DD-PBE0 + transition-state theory with r²SCAN prefactors gives H_i in low-density a-InGaZnO<sub>4</sub> (ρ = 4.75 g/cm³) (model 7 (168 atoms/cell)) (remark: a learned potential made the glass; the activation energy is too high, to judge by measurements) a log10 of the defect's diffusivity in cm²/s (charge +1, at 100 °C) of -23.1, a log10 of the defect's diffusivity in cm²/s (charge +1, at 200 °C) of -18.4, a log10 of the defect's diffusivity in cm²/s (charge +1, at 300 °C) of -15.3 and a log10 of the defect's diffusivity in cm²/s (charge +1, at 400 °C) of -13.2.